{"compound": "Sc3CoGa3Ge2", "space_group": "P-62m", "method": "r2SCAN+rVV10", "volume [Å³ per atom]": 16.5}
{"compound": "cubic Mn₂CoMg", "space_group": "No. 216", "method": "DFT-LDA", "remark": "doubtful", "volume [Å³ per atom]": 11.5}
{"compound": "rhombohedral MgPb₂Sn₂Te₅", "space_group": "No. 160", "method": "SevenNet-0 (machine-learned potential)", "volume [Å³ per atom]": 32.6}
{"compound": "cubic Ti₃Si", "space_group": "No. 225", "method": "DFT (PBEsol)", "volume [Å³ per atom]": 15.0}